Computed values

r2SCAN run on monoclinic Sr2MgB2O6 (C2/m) finished: bulk over shear modulus = 1.97, longitudinal sound speed = 6.58 km/s, transverse sound speed = 3.62 km/s, mean sound speed = 4.04 km/s, Debye temperature = 535 K, minimum lattice thermal conductivity = 1.5 W/(m K)
r2SCAN run on orthorhombic Au3Ag2Mg (Cmmm) (remark: metallic, and in good metals electrons carry most of the heat) finished: bulk over shear modulus = 4.08, longitudinal sound speed = 3.41 km/s, transverse sound speed = 1.47 km/s, mean sound speed = 1.66 km/s, Debye temperature = 191 K, minimum lattice thermal conductivity = 0.53 W/(m K)
r2SCAN run on orthorhombic Mn2Dy (Cmcm) (remark: metallic, and in good metals electrons carry most of the heat) finished: bulk over shear modulus = 1.31, longitudinal sound speed = 3.76 km/s, transverse sound speed = 2.32 km/s, mean sound speed = 2.56 km/s, Debye temperature = 283 K, minimum lattice thermal conductivity = 0.65 W/(m K)
r2SCAN run on tetragonal Ag5Ca4Sr (P4/mmm) (remark: metallic, and in good metals electrons carry most of the heat) finished: bulk over shear modulus = 2.45, longitudinal sound speed = 3.43 km/s, transverse sound speed = 1.76 km/s, mean sound speed = 1.97 km/s, Debye temperature = 199 K, minimum lattice thermal conductivity = 0.44 W/(m K)
r2SCAN run on rhombohedral Hf4C3S (R-3m) (remark: metallic, and in good metals electrons carry most of the heat) finished: bulk over shear modulus = 1.44, longitudinal sound speed = 5.75 km/s, transverse sound speed = 3.45 km/s, mean sound speed = 3.82 km/s, Debye temperature = 474 K, minimum lattice thermal conductivity = 1.2 W/(m K)
r2SCAN run on cubic ZnPtMgY (F-43m) (remark: metallic, and in good metals electrons carry most of the heat) finished: bulk over shear modulus = 3.24, longitudinal sound speed = 3.99 km/s, transverse sound speed = 1.87 km/s, mean sound speed = 2.10 km/s, Debye temperature = 234 K, minimum lattice thermal conductivity = 0.60 W/(m K)
r²SCAN+rVV10 run on triclinic C9H25NOPbSi2 (P-1) finished: bulk over shear modulus = 2.32, longitudinal sound speed = 2.69 km/s, transverse sound speed = 1.41 km/s, mean sound speed = 1.57 km/s, Debye temperature = 220 K, minimum lattice thermal conductivity = 0.67 W/(m K)
r2SCAN run on hexagonal Ta2Zr (P63/mmc) (remark: metallic, and in good metals electrons carry most of the heat) finished: bulk over shear modulus = 5.47, longitudinal sound speed = 3.97 km/s, transverse sound speed = 1.52 km/s, mean sound speed = 1.72 km/s, Debye temperature = 189 K, minimum lattice thermal conductivity = 0.53 W/(m K)
r2SCAN run on monoclinic Zn3La7 (C2/m) (remark: metallic, and in good metals electrons carry most of the heat) finished: bulk over shear modulus = 2.26, longitudinal sound speed = 2.96 km/s, transverse sound speed = 1.56 km/s, mean sound speed = 1.75 km/s, Debye temperature = 167 K, minimum lattice thermal conductivity = 0.35 W/(m K)
r2SCAN run on hexagonal Au3Co2Hf3 (P-62m) (remark: metallic, and in good metals electrons carry most of the heat) finished: bulk over shear modulus = 2.20, longitudinal sound speed = 4.11 km/s, transverse sound speed = 2.18 km/s, mean sound speed = 2.44 km/s, Debye temperature = 283 K, minimum lattice thermal conductivity = 0.72 W/(m K)
r2SCAN run on MnRh2Cu (P4/mmm) (remark: metallic, and in good metals electrons carry most of the heat) finished: bulk over shear modulus = 2.44, longitudinal sound speed = 5.34 km/s, transverse sound speed = 2.75 km/s, mean sound speed = 3.08 km/s, Debye temperature = 388 K, minimum lattice thermal conductivity = 1.1 W/(m K)
r²SCAN+rVV10 run on orthorhombic Pd3Cs2S4 (Fmmm) finished: bulk over shear modulus = 2.21, longitudinal sound speed = 3.06 km/s, transverse sound speed = 1.62 km/s, mean sound speed = 1.81 km/s, Debye temperature = 182 K, minimum lattice thermal conductivity = 0.40 W/(m K)
r²SCAN+rVV10 run on monoclinic SnY6Te2Se3 (C2/m) (remark: metallic, and in good metals electrons carry most of the heat) finished: bulk over shear modulus = 1.75, longitudinal sound speed = 4.63 km/s, transverse sound speed = 2.64 km/s, mean sound speed = 2.93 km/s, Debye temperature = 293 K, minimum lattice thermal conductivity = 0.62 W/(m K)
r2SCAN run on hexagonal Co12Ca2As7 (P-6) (remark: metallic, and in good metals electrons carry most of the heat) finished: bulk over shear modulus = 1.80, longitudinal sound speed = 5.69 km/s, transverse sound speed = 3.21 km/s, mean sound speed = 3.57 km/s, Debye temperature = 449 K, minimum lattice thermal conductivity = 1.2 W/(m K)
r2SCAN run on monoclinic Na2SrMgP2O8 (C2/c) finished: bulk over shear modulus = 1.59, longitudinal sound speed = 6.82 km/s, transverse sound speed = 3.99 km/s, mean sound speed = 4.42 km/s, Debye temperature = 583 K, minimum lattice thermal conductivity = 1.6 W/(m K)
r2SCAN run on rhombohedral RuAg6F12 (R-3) finished: bulk over shear modulus = 5.82, longitudinal sound speed = 3.28 km/s, transverse sound speed = 1.23 km/s, mean sound speed = 1.39 km/s, Debye temperature = 168 K, minimum lattice thermal conductivity = 0.52 W/(m K)
r2SCAN run on hexagonal InAuO2 (P63/mmc) finished: bulk over shear modulus = 3.91, longitudinal sound speed = 4.41 km/s, transverse sound speed = 1.93 km/s, mean sound speed = 2.18 km/s, Debye temperature = 264 K, minimum lattice thermal conductivity = 0.76 W/(m K)
r²SCAN+rVV10 run on monoclinic PdRhBa4 (C2/c) finished: bulk over shear modulus = 1.61, longitudinal sound speed = 2.12 km/s, transverse sound speed = 1.23 km/s, mean sound speed = 1.37 km/s, Debye temperature = 117 K, minimum lattice thermal conductivity = 0.21 W/(m K)
r2SCAN run on monoclinic NbZnO3F (C2/m) finished: bulk over shear modulus = 4.34, longitudinal sound speed = 6.20 km/s, transverse sound speed = 2.60 km/s, mean sound speed = 2.94 km/s, Debye temperature = 369 K, minimum lattice thermal conductivity = 1.1 W/(m K)
r2SCAN run on tetragonal Rh4Ru (I4/m) (remark: metallic, and in good metals electrons carry most of the heat) finished: bulk over shear modulus = 1.66, longitudinal sound speed = 6.53 km/s, transverse sound speed = 3.77 km/s, mean sound speed = 4.19 km/s, Debye temperature = 521 K, minimum lattice thermal conductivity = 1.4 W/(m K) [measured: Rh0.8Ru0.2 (alloy, Fm-3m): Debye temperature = 454.7 K (calorimetric, from 1.4 to 4.2 K data, low-temperature specific heat)]
r²SCAN+U run on NiVAsO6 (P-31c) finished: bulk over shear modulus = 2.07, longitudinal sound speed = 7.22 km/s, transverse sound speed = 3.92 km/s, mean sound speed = 4.37 km/s, Debye temperature = 607 K, minimum lattice thermal conductivity = 1.8 W/(m K)
r2SCAN run on orthorhombic Bi2PdMg2 (Ibam) (remark: metallic, and in good metals electrons carry most of the heat) finished: bulk over shear modulus = 3.23, longitudinal sound speed = 3.01 km/s, transverse sound speed = 1.41 km/s, mean sound speed = 1.58 km/s, Debye temperature = 163 K, minimum lattice thermal conductivity = 0.39 W/(m K)
r²SCAN+rVV10 run on monoclinic PdLa4PTe2 (P2/m) (remark: metallic, and in good metals electrons carry most of the heat) finished: bulk over shear modulus = 2.55, longitudinal sound speed = 3.88 km/s, transverse sound speed = 1.97 km/s, mean sound speed = 2.21 km/s, Debye temperature = 210 K, minimum lattice thermal conductivity = 0.44 W/(m K)
r2SCAN run on LiGe2N3 (Cmc21) finished: bulk over shear modulus = 1.44, longitudinal sound speed = 7.34 km/s, transverse sound speed = 4.41 km/s, mean sound speed = 4.88 km/s, Debye temperature = 652 K, minimum lattice thermal conductivity = 1.8 W/(m K)